Calculated properties

r2SCAN ΔSCF on r2SCAN+rVV10 geometries run on bare W(110), surface W atom (bonded to H and 10 W; level with the adsorbate-free surface's top heavy atom; one of 3 alike) beside reacted HF (split into F (on W) and H (on W)), coverage 0.88 per nm² (remark: its lab check passed, but had no case like this; other products may be lower) finished: core-level W 4f7/2 binding energy (from the Fermi level, calibrated to one measured line) = 31.21 eV, core-level W 4f7/2 binding-energy shift (relative to the substrate's own line) = -0.18 eV, initial-state part of the W 4f7/2 shift (relative to the substrate's own line) = -0.01 eV, final-state (screening) part of the W 4f7/2 shift (relative to the substrate's own line) = -0.17 eV